First-principles data

According to RPBE, the (110) facet of magnesium tungstate (MgWO4) [I41/amd, No. 141] (thickness t = 9.5 Å) has an electron affinity (EA) of 3.1 eV.

At the HSE06@PBE level, the (110) surface of chalcopyrite LiInTe2 [I-42d] (11.5 Å film) shows an electron affinity (EA) of 3.7 eV.

At the PBE level, the (010) facet of ordered Ge0.25Si0.75 [P21/m, No. 11] (H-capped slab of thickness 5.8 Å) shows an electron affinity (EA) of 3.1 eV.

At the PBE+D3(BJ) level, a sheet of BiSbSeTe2 [R3m] (2 layers) (remark: doubtful) shows an electron affinity (EA) of 5.0 eV.